{"compound": "a-Ta52Mo38Ni10", "method": "DFT (r2SCAN)", "remark": "a learned potential made the glass; some cells are partly ordered", "Kubo–Greenwood electrical resistivity at room temperature [μΩ-cm]": 128}
{"compound": "non-crystalline 43.9Ta2O5–40.3TiO2–15.8HfO2 (mol%)", "method": "r2SCAN+rVV10", "remark": "a learned potential made the glass; this method failed its lab check; its conductivities tend to be low", "Allen-Feldman thermal conductivity at 100 K [W/(m K)]": 0.358, "Allen-Feldman thermal conductivity at 150 K [W/(m K)]": 0.492, "Allen-Feldman thermal conductivity at 200 K [W/(m K)]": 0.593, "Allen-Feldman thermal conductivity at 250 K [W/(m K)]": 0.669, "Allen-Feldman thermal conductivity at 400 K [W/(m K)]": 0.800, "Allen-Feldman thermal conductivity at 500 K [W/(m K)]": 0.843}
{"compound": "non-crystalline 58.6SnO2–17.2In2O3–10.2Al2O3–14ZnO (mol%)", "method": "r2SCAN+rVV10", "remark": "a learned potential made the glass", "Cahill-Pohl minimum thermal conductivity at room temperature [W/(m K)]": 0.99, "Cahill minimum lattice thermal conductivity κ_min at high temperature [W/(m K)]": 1.1, "longitudinal sound velocity vl [km s⁻¹]": 5.31, "transverse acoustic velocity [km s⁻¹]": 2.75}
{"compound": "non-crystalline H5N53.5Si41.5 (mass density 2.8 g cm⁻³)", "method": "r2SCAN+rVV10", "remark": "a learned potential made the glass", "Cahill-Pohl minimum thermal conductivity at room temperature [W/(m K)]": 1.6, "Cahill minimum lattice thermal conductivity κ_min at high temperature [W/(m K)]": 2.4, "longitudinal sound velocity vl [km s⁻¹]": 9.94, "transverse acoustic velocity [km s⁻¹]": 5.91}
{"compound": "amorphous Al oxynitride with 43% N", "method": "r2SCAN+rVV10", "remark": "a learned potential made the glass", "density [g cm⁻³]": 3.12}
{"compound": "non-crystalline Ge28In18Se54", "method": "DFT (r2SCAN)", "remark": "a learned potential made the glass", "static dielectric constant ε0": 20.281}
{"compound": "amorphous Si4O5N2", "system": "Os on Si's site, mean over sites", "method": "hybrid DFT (HSE06)", "remark": "this method failed its lab check in oxides; a learned potential made the glass; HSE06 spreads holes too much in silica", "U_eff (q = +1) [eV]": 1.85, "U_eff (q = 0) [eV]": 1.53, "U_eff (q = -1) [eV]": 1.30}
{"compound": "amorphous Zn73Al27 oxide", "method": "r2SCAN+rVV10", "remark": "a learned potential made the glass", "harmonic phonon specific heat at 100 K [kJ/(kg K)]": 0.245, "harmonic phonon specific heat at 150 K [kJ/(kg K)]": 0.353, "harmonic phonon specific heat at 200 K [kJ/(kg K)]": 0.437, "harmonic phonon specific heat at 250 K [kJ/(kg K)]": 0.501, "harmonic phonon specific heat at room temperature [kJ/(kg K)]": 0.549, "harmonic phonon specific heat at 400 K [kJ/(kg K)]": 0.611}
{"compound": "non-crystalline Zr65N35", "method": "DFT (r2SCAN)", "remark": "a learned potential made the glass; some cells are partly ordered; this method failed its lab check", "total thermal conductivity κ_tot at room temperature [W/(m K)]": 3.41, "κe at room temperature [W/(m K)]": 2.83, "lattice thermal conductivity at room temperature [W/(m K)]": 0.58}
{"compound": "non-crystalline Si63N37 (mass density 2.671 g cm⁻³)", "method": "r2SCAN with HSE06's shift", "remark": "a learned potential made the glass; this method failed a lab check: refractive index", "refractive index at a wavelength of 633 nm": 3.227}
{"compound": "non-crystalline Y40O60", "system": "gadolinium atom occupying an yttrium site (Gd_Y), average over sites", "method": "hybrid DFT (HSE06)", "remark": "this method missed its lab check; a learned potential made the glass; only 1 of 6 sites gave a value", "vertical transition level (-1 → 0) relative to the valence band maximum [eV]": 3.99, "vertical (Franck–Condon) -1 → 0 transition level below the CBM [eV]": 1.41}
{"compound": "amorphous W73Ni27", "method": "DFT (r2SCAN)", "remark": "a learned potential made the glass; some cells are partly ordered", "harmonic phonon specific heat at 500 K [kJ/(kg K)]": 0.163, "harmonic phonon specific heat at 600 K [kJ/(kg K)]": 0.164}
{"compound": "amorphous Si72Y28 oxynitride with 48% N", "method": "r2SCAN+rVV10", "remark": "a learned potential made the glass", "density [g cm⁻³]": 3.62}
{"compound": "non-crystalline Si76H24 (mass density 2.041 g cm⁻³)", "method": "r2SCAN+rVV10", "remark": "a learned potential made the glass", "harmonic phonon specific heat at 500 K [kJ/(kg K)]": 0.960, "harmonic phonon specific heat at 600 K [kJ/(kg K)]": 0.998}
{"compound": "non-crystalline Ni50B40Mo10", "method": "DFT (r2SCAN)", "remark": "a learned potential made the glass; not converged", "Seebeck coefficient (300 K) [uV/K]": -1.9}
{"compound": "non-crystalline As30Ge20Te50", "method": "r2SCAN+rVV10", "remark": "a learned potential made the glass", "harmonic phonon specific heat at 100 K [kJ/(kg K)]": 0.187, "harmonic phonon specific heat at 150 K [kJ/(kg K)]": 0.215, "harmonic phonon specific heat at 200 K [kJ/(kg K)]": 0.228, "harmonic phonon specific heat at 250 K [kJ/(kg K)]": 0.234, "harmonic phonon specific heat at room temperature [kJ/(kg K)]": 0.238, "harmonic phonon specific heat at 400 K [kJ/(kg K)]": 0.242}